[PBEsol] GaPdRuHf (I-4m2, #119): electrical resistivity at 300 K = 15 micro-ohm cm
[WC] Cd2PbRb2Se4 (C2/m, #12), uniaxial [010] strain of +3%: calculated min. direct gap = 1.826 eV
[SevenNet-l3i5 (machine-learned potential)] Lu2OSeF2 (R-3m): elastic stiffness coefficient c44 = 49.44 GPa, Voigt-Reuss-Hill Poisson ratio ν_VRH = 0.324, isotropic aggregate V_P = 4.426 km s⁻¹, transverse wave speed c_T in a polycrystalline solid = 2.256 km s⁻¹, Debye temperature (elastic) = 306.3 K
[HSE06] Ru3V2 (I4/mmm, #139): near-Fermi-level density of states (DOS, window half-width ≈ 0.2 eV) = 0.521 states/eV per atom
[HSE06] LiLu2NbO6 (R3): calculated band gap E_g = 5.5 eV
[r²SCAN+rVV10] WO3 (P-421m, #113), biaxial ε_∥ = -0.75%, (100) plane: average in-plane stress (tensile positive) = -0.340 GPa
[PBEsol] Al4CuRh (R-3m, #166) (remark: without LO-TO splitting): ω_max(Γ) = 302 cm^-1
[HSE06] Ag2LaGeSi (I4mm, #107), biaxial ε_∥ = -1.2%, (001) plane: average volume per atom = 20 Å³ per atom
[r2SCAN] CaCo2Si2 (I4/mmm), +3% uniaxial strain along [110]: wavenumber of the lowest-lying optical phonon at the Brillouin zone centre (negative if imaginary) = 198.0 cm^-1
[PBEsol] Sr2Ca2Ru4Si3Ge (I4mm): E_form = -0.6 eV per atom
[PBE0] Ca2Ba2P2O (I4/mmm, #139): calculated min. direct gap = 1.836 eV
[r2SCAN] CuZr2Hf (P4/mmm, #123): mass per unit volume = 8.817 g/cm^3, average nearest-neighbor distance = 2.928 Å, a = 3.171 Å, lattice parameter c = 7.950 Å, ⟨d⟩ from the Cu site to its 12 NNs = 2.961 Å